Compound; Space group; System; Functional; Result
Bi2Ti2O7; C2/m; -; PBEsol; compression modulus 56 GPa
MgZr3N4; I4/mmm; (100) surface, 11.3 Å film; r2SCAN+D3(BJ); mean density of states in a window of roughly ±0.2 eV centred on E_F 0.256 states/eV per atom
MgCdHf2Bi2; Cmcm; -; WC; mean density of states in a window of roughly ±0.4 eV centred on E_F 0.475 states/eV per atom
CuGePSe(11-20) slab; R3m, #160; film 5.8 angstroms in thickness; HSE06; work function φ 5.6 eV